Computed values

Within r²SCAN, hexagonal intermetallic LiPt<sub>5</sub> (P6/mmm, #191) is found to have a formation energy of -0.13 eV/atom.
Within r²SCAN, hexagonal intermetallic NiCuAl<sub>2</sub> (P-6m2, #187) (remark: doubtful: it includes the strain energy of another functional's geometry) is found to have a formation energy of -0.31 eV/atom.
Within GGA-PBEsol, cubic lithium zinc fluoride LiZnF<sub>3</sub> (Pm-3m, #221) is found to have a formation energy of -2.32 eV/atom.
Within GGA-PBEsol, tetragonal titanium tantalum vanadium carbide TiTaVC<sub>3</sub> (I4mm, #107) is found to have a formation energy of -0.71 eV/atom.